Computed values

When La<sub>3</sub>ScSe<sub>6</sub> (#148) (temperature: 300, mass of: Se, mass: 32.1) is calculated with Boltzmann equation in r2SCAN+rVV10, with Se's mass set to 32.1, the share of κ<sub>lat</sub> due to interband phonon tunnelling at room temperature (r2SCAN, Boltzmann equation, mass substitution on one element) is 8.54 %, the relative weight of four-phonon processes in the scattering of heat-conducting phonons at room temperature after changing the mass of one atomic species (r2SCAN Boltzmann transport) is 5.8 %, the mean free path above which phonons carry half of the heat at room temperature (Boltzmann transport equation, r²SCAN, altered mass for one element) is 75.3 nm, the a-axis lattice thermal conductivity κ<sub>lat</sub> at room temperature with mass substitution on one element (r2SCAN, phonon BTE) is 2.49 W/m·K, the phonon thermal conductivity along the b axis at room temperature from r²SCAN Boltzmann transport calculations with the mass of one atomic species modified is 2.49 W/m·K and the κ<sub>ph</sub> ∥ c (300 K, phonon BTE, DFT-r2SCAN, modified mass for one element) is 1.70 W/m·K.
When ordered Hg<sub>0.2</sub>Cd<sub>0.8</sub>Te (#160) (temperature: 300, mass of: Hg, mass: 65.4) is calculated with Boltzmann equation in r2SCAN+rVV10, with Hg's mass set to 65.4, the share of κ<sub>lat</sub> due to interband phonon tunnelling at room temperature (r2SCAN, Boltzmann equation, mass substitution on one element) is 6.59 %, the relative weight of four-phonon processes in the scattering of heat-conducting phonons at room temperature after changing the mass of one atomic species (r2SCAN Boltzmann transport) is 41.8 %, the mean free path above which phonons carry half of the heat at room temperature (Boltzmann transport equation, r²SCAN, altered mass for one element) is 47.3 nm, the a-axis lattice thermal conductivity κ<sub>lat</sub> at room temperature with mass substitution on one element (r2SCAN, phonon BTE) is 2.35 W/m·K, the phonon thermal conductivity along the b axis at room temperature from r²SCAN Boltzmann transport calculations with the mass of one atomic species modified is 2.35 W/m·K and the κ<sub>ph</sub> ∥ c (300 K, phonon BTE, DFT-r2SCAN, modified mass for one element) is 1.94 W/m·K.
We ran Boltzmann equation in r2SCAN, with As's mass set to 209 on chalcopyrite BeSiAs<sub>2</sub> (temperature: 300, mass of: As, mass: 209.0) and found that its share of κ<sub>lat</sub> due to interband phonon tunnelling at room temperature (r2SCAN, Boltzmann equation, mass substitution on one element) is 0.30 %, its relative weight of four-phonon processes in the scattering of heat-conducting phonons at room temperature after changing the mass of one atomic species (r2SCAN Boltzmann transport) is 23.6 %, its mean free path above which phonons carry half of the heat at room temperature (Boltzmann transport equation, r²SCAN, altered mass for one element) is 375.2 nm, its a-axis lattice thermal conductivity κ<sub>lat</sub> at room temperature with mass substitution on one element (r2SCAN, phonon BTE) is 106.49 W/m·K, its phonon thermal conductivity along the b axis at room temperature from r²SCAN Boltzmann transport calculations with the mass of one atomic species modified is 106.49 W/m·K and its κ<sub>ph</sub> ∥ c (300 K, phonon BTE, DFT-r2SCAN, modified mass for one element) is 105.98 W/m·K.
We ran Boltzmann equation in r2SCAN, with Al's mass set to 69.7 on YAB (YAl<sub>3</sub>(BO<sub>3</sub>)<sub>4</sub>) (#155) (temperature: 300, grain: 20, mass of: Al, mass: 69.7) and found that its share of κ<sub>lat</sub> due to interband phonon tunnelling at room temperature (r2SCAN, Boltzmann equation, mass substitution on one element) is 4.41 %, its relative weight of four-phonon processes in the scattering of heat-conducting phonons at room temperature after changing the mass of one atomic species (r2SCAN Boltzmann transport) is 9.2 %, its mean free path above which phonons carry half of the heat at room temperature (Boltzmann transport equation, r²SCAN, altered mass for one element) is 33.9 nm, its a-axis lattice thermal conductivity κ<sub>lat</sub> at room temperature with mass substitution on one element (r2SCAN, phonon BTE) is 8.70 W/m·K, its phonon thermal conductivity along the b axis at room temperature from r²SCAN Boltzmann transport calculations with the mass of one atomic species modified is 8.70 W/m·K and its κ<sub>ph</sub> ∥ c (300 K, phonon BTE, DFT-r2SCAN, modified mass for one element) is 11.29 W/m·K.
We ran Boltzmann equation in r2SCAN, with Cl's mass set to 79.9 on SmMoO<sub>4</sub>Cl (#12) (temperature: 300, mass of: Cl, mass: 79.9) and found that its share of κ<sub>lat</sub> due to interband phonon tunnelling at room temperature (r2SCAN, Boltzmann equation, mass substitution on one element) is 16.94 %, its relative weight of four-phonon processes in the scattering of heat-conducting phonons at room temperature after changing the mass of one atomic species (r2SCAN Boltzmann transport) is 25.4 %, its mean free path above which phonons carry half of the heat at room temperature (Boltzmann transport equation, r²SCAN, altered mass for one element) is 10.1 nm, its a-axis lattice thermal conductivity κ<sub>lat</sub> at room temperature with mass substitution on one element (r2SCAN, phonon BTE) is 1.99 W/m·K, its phonon thermal conductivity along the b axis at room temperature from r²SCAN Boltzmann transport calculations with the mass of one atomic species modified is 1.41 W/m·K and its κ<sub>ph</sub> ∥ c (300 K, phonon BTE, DFT-r2SCAN, modified mass for one element) is 2.01 W/m·K.
When Mg2TeSe (R3m) (temperature: 300, mass of: Mg, mass: 112.4) is calculated with Boltzmann equation in r2SCAN+rVV10, with Mg's mass set to 112.4, the share of κ<sub>lat</sub> due to interband phonon tunnelling at room temperature (r2SCAN, Boltzmann equation, mass substitution on one element) is 0.79 %, the relative weight of four-phonon processes in the scattering of heat-conducting phonons at room temperature after changing the mass of one atomic species (r2SCAN Boltzmann transport) is 13.7 %, the mean free path above which phonons carry half of the heat at room temperature (Boltzmann transport equation, r²SCAN, altered mass for one element) is 79.2 nm, the a-axis lattice thermal conductivity κ<sub>lat</sub> at room temperature with mass substitution on one element (r2SCAN, phonon BTE) is 7.54 W/m·K, the phonon thermal conductivity along the b axis at room temperature from r²SCAN Boltzmann transport calculations with the mass of one atomic species modified is 7.54 W/m·K and the κ<sub>ph</sub> ∥ c (300 K, phonon BTE, DFT-r2SCAN, modified mass for one element) is 6.73 W/m·K.
We ran Boltzmann equation in r2SCAN+rVV10, with N's mass set to 70 on ordered Ga<sub>0.75</sub>Al<sub>0.25</sub>N (#6) (temperature: 300, mass of: N, mass: 70.0) and found that its share of κ<sub>lat</sub> due to interband phonon tunnelling at room temperature (r2SCAN, Boltzmann equation, mass substitution on one element) is 0.08 %, its relative weight of four-phonon processes in the scattering of heat-conducting phonons at room temperature after changing the mass of one atomic species (r2SCAN Boltzmann transport) is 4.2 %, its mean free path above which phonons carry half of the heat at room temperature (Boltzmann transport equation, r²SCAN, altered mass for one element) is 264.3 nm, its a-axis lattice thermal conductivity κ<sub>lat</sub> at room temperature with mass substitution on one element (r2SCAN, phonon BTE) is 106.59 W/m·K, its phonon thermal conductivity along the b axis at room temperature from r²SCAN Boltzmann transport calculations with the mass of one atomic species modified is 129.94 W/m·K and its κ<sub>ph</sub> ∥ c (300 K, phonon BTE, DFT-r2SCAN, modified mass for one element) is 107.02 W/m·K.
We ran Boltzmann equation in r2SCAN, with Lu's mass set to 40 on Lu<sub>2</sub>Sn<sub>2</sub>O<sub>7</sub> (#227) (temperature: 300, mass of: Lu, mass: 40.0) and found that its share of κ<sub>lat</sub> due to interband phonon tunnelling at room temperature (r2SCAN, Boltzmann equation, mass substitution on one element) is 19.39 %, its relative weight of four-phonon processes in the scattering of heat-conducting phonons at room temperature after changing the mass of one atomic species (r2SCAN Boltzmann transport) is 15.7 %, its mean free path above which phonons carry half of the heat at room temperature (Boltzmann transport equation, r²SCAN, altered mass for one element) is 46.8 nm, its a-axis lattice thermal conductivity κ<sub>lat</sub> at room temperature with mass substitution on one element (r2SCAN, phonon BTE) is 3.87 W/m·K, its phonon thermal conductivity along the b axis at room temperature from r²SCAN Boltzmann transport calculations with the mass of one atomic species modified is 3.87 W/m·K and its κ<sub>ph</sub> ∥ c (300 K, phonon BTE, DFT-r2SCAN, modified mass for one element) is 3.87 W/m·K.